DFT results

Within DFT-LDA, monoclinic Zr4HfC2N3 (space group Cm, No. 8) is found to have a density of states within about 0.4 eV of the Fermi energy of 0.251 states/eV per atom. The (11-20) face of hexagonal WN2 (space group P-6m2, No. 187) (slab thickness = 5.8 Å) was studied in DFT-LDA (remark: doubtful: it includes the strain energy of another functional's geometry), where its surface energy σ equals 3.93 J/m². The (001) face of wolframite-type TaScO4 (slab thickness = 5.2 Å) was studied in DFT (PBEsol), where its ionisation energy equals 6.64 eV. Within DFT (PBE), the (0001) face of hexagonal SnMn3 (space group P63/mmc, No. 194) (slab thickness = 6.4 Å) (remark: doubtful: it includes the strain energy of another functional's geometry) is found to have a surface energy σ of 1.74 J/m². tetragonal Cd2Cs2I5Br (space group I4/mmm, No. 139) was studied in DFT (PBEsol), where its Hill-averaged shear modulus GH equals 10.56 GPa, its Young's modulus (Voigt–Reuss–Hill average) equals 27.59 GPa, its maximum zone-centre vibrational frequency of the computational cell equals 141.7 cm^-1, its Voigt-Reuss-Hill Poisson ratio ν_VRH equals 0.306, its longitudinal wave speed cL in a polycrystal equals 2.736 km/s and its isotropic aggregate VS equals 1.446 km/s. Within DFT-LDA, a neutral zinc antisite on the platinum site (ZnPt) in tetragonal AgZnPt2 (space group P4/mmm, No. 123) (supercell size: 32 atoms) is found to have a density of states within about 0.4 eV of the Fermi energy of 0.399 states/eV per atom. Within DFT (PBE), indium substituting for silicon (InSi) (site 5 of 5) in monoclinic SiSn (space group Cm, No. 8) (1 of 15 replaced) (remark: doubtful) is found to have a substitutional energy of 0.28 eV. Within DFT-LDA, the (100) face of orthorhombic NiTiGeSi (space group Pmn21, No. 31) (slab thickness = 7.7 Å) is found to have a workfunction of 4.54 eV. Within DFT (PBEsol), a neutral Ru-on-Si antisite in FeSi-type RuSi (space group P213) (32-atom cell, Si-rich) (remark: doubtful: it includes the strain energy of another functional's geometry) is found to have a formation energy E_f of 4.44 eV. Within PET-OMat-S (machine-learned potential), the (010) face of monoclinic SnIn (space group C2/m, No. 12) (slab thickness = 8.5 Å) is found to have a surface energy σ of 0.28 J/m². The (010) face of monoclinic GaIn3P2As2 (space group Cm, No. 8) (slab thickness = 6.2 Å) was studied in MS2, where its ionisation energy equals 5.24 eV. Within RPBE, monoclinic In2Al2PAs3 (space group Pm, No. 6) is found to have a calculated band-gap energy of 0.68 eV.